formula & symmetry & system & method & remark & result \\
\hline
yttrium aluminum nitride (YAl$_{3}$N$_{4}$) & Cm, no. 8 & Pd incorporated on the Y sublattice (Pd$_\text{Y}$), an ordered alloy, with the pure elements as reservoirs & rev-vdW-DF2 with HSE06 band edges & not checked against measurements & formation energy with the Fermi level at midgap 5.40 eV; ground-state defect charge for E$_{F}$ − E$_{V}$ = E$_{g}$/2 0.00 e \\
Nb at the coincidence interface of Cu(111) with Ru(0001) & - & one solute atom per 0.72 nm², matched at 13:12 surface cells, rotated by 16.1°, Ru strained by -2.7% and -2.7% & RPBE & not checked against measurements; an idealized interface, with no sites tried inside the Ru & lowest segregation energy, referenced to a substitutional site in bulk Cu (negative values favour segregation) -1.27 eV \\
bare (110)-oriented Mo & - & band of the rock of CH3 bonded to three Mo (mixed with the torsion of CH3 bonded to three Mo; the lower in wavenumber of 2 such; one mode per cell) at the reacting site before the step Me* + H* → CH4 (earlier: CH4 dissociates at a bond to H), 1.1 nm² cell & r2SCAN+rVV10 & - & weight of the assigned motion in the band 62 % \\
4H-SiC & P63mc & Sc on Si's site next to interstitial F, 4H polytype, charge -1, spin 1/2, on the quasi-cubic site of Si, about C1 symmetry, nucleus: Si with 4 C at 1.87 to 1.91 Å, 1.89 Å from the atom with the most spin & PBEsol on HSE06 geometries & this charge is never the stable one & local spin population from Voronoi analysis 0.005 electrons \\
6-atom rhodium cluster adsorbed on the α-cristobalite SiO$_{2}$(101) surface bearing 2.4 trimethylsiloxy and 2.4 OH groups per nm² & - & lowest form found, unreacted with the surface & rev-vdW-DF2 & the same calculation in r2SCAN+rVV10 missed its lab check; may include a change of the surface itself; an atom lies within the surface; includes a change of depth between the clusters; rests on an intact structure that is metastable against reacting with the surface; a cluster reacted with the surface in this method; the flat form isn't level & energy cost of dividing into two surface-bound clusters with 4 and 2 atoms 2.98 eV \\
gaseous Nb(OOH)Br4 & - & - & ωB97X-D3(BJ) & - & μ$_{tot}$ 2.48 D \\
a-In-Ga-O (cation ratio In:Ga = 1:5) & - & Ga atom (neighbours O at 1.84, 1.85 and 1.87 Å; H at 1.58 Å; nearest metal Ga at 2.90 Å; 1.58 Å from the defect) at an O vacancy with one H 3.0 Å away (charge -1; as H on metal; the missing O was bonded to 3 Ga; the metals nearest to the vacant site are Ga at 1.4 Å, Ga at 1.7 Å, Ga at 2.2 Å, Ga at 3.5 Å and Ga at 3.5 Å) & LAK on r2SCAN geometries & such values missed their lab check; a learned potential made the glass; metals trap two of the electrons, and in HSE06 such forms are almost never as stable as charge +1; includes a lasting rearrangement of the glass & ⁷¹Ga quadrupole coupling C_Q (eQV_zz/h) 7.8 MHz; asymmetry parameter η of the electric field gradient tensor 0.80 \\
a-In-Zn-O (cation ratio In:Zn = 5:1) & - & In atom (bonded to 5 O at 2.06 to 2.15 Å), defect-free, quenched sample 3 & LAK on r2SCAN geometries & such values missed their lab check, which had only other elements; a learned potential made the glass & nuclear quadrupole interaction constant C_Q(¹¹⁵In) 237 MHz \\